Simulation summary

| Formula | System | Functional | Remark | Mean bond length of La [Å] | Shortest bond of La [Å] | Effective coordination number of La | Largest displacement of La from its ideal site [Å] | Mean bond length of Al [Å] | Shortest bond of Al [Å] |
|---|---|---|---|---|---|---|---|---|---|
| LaAlO3 with the perovskite structure | (001)-oriented film under +3% biaxial strain, space group Imma | r²SCAN+rVV10 | not checked against measurements | 2.664 | 2.499 | 10.9 | 0.00 | 1.919 | 1.865 |